DFT-r2SCAN run on a-Si25.8Al8.8La2.2O53N10.1 (remark: a learned potential made the glass) finished: form. energy = -2.668 eV per atom
r2SCAN with HSE06's shift run on a-Zn17.9In13.7Sn10O58.4 (remark: a learned potential made the glass) finished: optical constant n at 633 nm = 2.115
DFT-r2SCAN run on a-Si19.5Al16.6O63.9 (remark: a learned potential made the glass) finished: static dielectric constant = 5.62
r2SCAN with HSE06's shift run on amorphous Sb16As14Ge6S64 (remark: a learned potential made the glass; this method failed a lab check: Tauc gap, between like materials) finished: theoretical Tauc band gap = 2.19 eV
r2SCAN with HSE06's shift run on a-Ge17Ti16.3O66.7 (remark: a learned potential made the glass) finished: theoretical Tauc band gap = 4.51 eV, optical constant n at 633 nm = 1.944
a learned potential run on amorphous arsenic-tellurium-selenium (32 at.% As, 25.8 at.% Te and 42.2 at.% Se) finished: density ρ = 4.712 g/cm³, number density (ρN) = 31.44 atoms/nm³, MCN = 2.356
DFT-r2SCAN run on a-Zr18.8Al13.4Sc4O63.8 (remark: a learned potential made the glass) finished: static dielectric constant = 17.9
r2SCAN with HSE06's shift run on amorphous gallium-indium-antimony-tellurium (25 at.% Ga, 18 at.% In, 25 at.% Sb and 32 at.% Te) (remark: a learned potential made the glass) finished: optical constant n at 1550 nm = 4.863
r2SCAN+rVV10 run on a-Al26.8Si11O62.2 (remark: a learned potential made the glass) finished: density ρ = 2.915 g/cm³, elastic modulus = 122 GPa, mean cationic coordination number ⟨CN⟩ = 4.44, average bond length = 1.767 Å, energy of formation from the elements = -3.11 eV per atom
r2SCAN+rVV10 run on amorphous Ge27Sn13Se40S20 (remark: a learned potential made the glass) finished: density ρ = 4.367 g/cm³, elastic modulus = 21.4 GPa, average coordination number Z = 2.74, average bond length = 2.460 Å, energy of formation from the elements = -0.267 eV per atom
r2SCAN with HSE06's shift run on a-Si20.2B17.2O55.8N6.9 (remark: a learned potential made the glass) finished: theoretical Tauc band gap = 5.75 eV, optical constant n at 633 nm = 1.502
a learned potential run on amorphous Si52Al30Y18 oxynitride with 22% N finished: density ρ = 3.201 g/cm³, number density (ρN) = 78.64 atoms/nm³, mean cationic coordination number = 4.546
r2SCAN with HSE06's shift run on amorphous Hf51La29Sc20 oxynitride with 19% N (remark: a learned potential made the glass) finished: theoretical Tauc band gap = 3.85 eV, optical constant n at 633 nm = 2.211
r2SCAN with HSE06's shift run on a-La14.3Ta10.5Hf9.2O66 (remark: a learned potential made the glass) finished: theoretical Tauc band gap = 5.19 eV, optical constant n at 633 nm = 2.062
r2SCAN with HSE06's shift run on amorphous Sn60In40 oxide (remark: a learned potential made the glass) finished: theoretical Tauc band gap = 2.11 eV, optical constant n at 633 nm = 2.098
r2SCAN+rVV10 run on amorphous germanium-antimony-selenium (10 at.% Ge, 22 at.% Sb and 68 at.% Se) (remark: a learned potential made the glass) finished: density ρ = 4.732 g/cm³, elastic modulus = 16.8 GPa, average coordination number Z = 2.48, average bond length = 2.524 Å, energy of formation from the elements = -0.150 eV per atom
r2SCAN+rVV10 run on a-C:H (59 at.% C and 41 at.% H, 1.543 g/cc) (remark: a learned potential made the glass) finished: elastic modulus = 64.4 GPa, average coordination number Z = 3.19, average bond length = 1.432 Å, energy of formation from the elements = 0.119 eV per atom, P = 2.0 GPa
DFT-r2SCAN run on a-Sn12.6Zn11.1Hf7.3In7.3O61.8 (remark: a learned potential made the glass) finished: static dielectric constant = 17.6
r2SCAN+D3 run on amorphous germanium-silicon-arsenic-tellurium-selenium (18 at.% Ge, 13 at.% Si, 27 at.% As, 7.1 at.% Te and 34.9 at.% Se) (remark: a learned potential made the glass) finished: form. energy = -0.0943 eV per atom
r2SCAN+rVV10 run on a-In24.1Al9.3Sn5.4O61.1 (remark: a learned potential made the glass) finished: density ρ = 6.094 g/cm³, elastic modulus = 114 GPa, mean cationic coordination number ⟨CN⟩ = 5.39, average bond length = 2.070 Å, energy of formation from the elements = -2.12 eV per atom
DFT-r2SCAN run on amorphous Al41Si26Mg19Sr14 oxide (remark: a learned potential made the glass) finished: static dielectric constant = 8.09
r2SCAN with HSE06's shift run on a-Ti17.3Si16O66.7 (remark: a learned potential made the glass) finished: theoretical Tauc band gap = 4.41 eV, optical constant n at 633 nm = 1.876
a learned potential run on a-Si28.5Ta7.1O43.1N21.2 finished: density ρ = 3.720 g/cm³, number density (ρN) = 72.71 atoms/nm³, mean cationic coordination number = 4.188
r2SCAN with HSE06's shift run on a-In23Mg8.6Ga6.6Sn2.9O58.8 (remark: a learned potential made the glass) finished: optical constant n at 633 nm = 2.018